Calculated properties

## LiEuAsS3 (space group P2_1/c)
r²SCAN+U results
Curie Weiss temperature: -2.2 K

## ScTi2Nb (space group P4/mmm)
r2SCAN meta-GGA results
Curie Weiss temperature: 585 K

## RbGdHgTe3 (space group Cmcm)
r²SCAN+rVV10 results
Curie Weiss temperature: -4.9 K

## NbV2Rh3 (space group P4/mmm)
r2SCAN meta-GGA results
Curie Weiss temperature: 113 K